Computed values

oxygen-vacancy–nitrogen complex near the interface of an amorphous HfO₂ film on amorphous Al₂O₃, 0.1 Å into the amorphous Al2O3 from interface 1 by r2SCAN (remark: one site in one model; shallow levels aren't counted; the defect moves or rebonds away from this site; includes a wider rearrangement of the stack; its depth differs with its charge) -> stable charge state at the a-HfO₂ VBM 4 e, stable defect charge for the Fermi level at the bottom of the conduction band of amorphous HfO₂ -1 e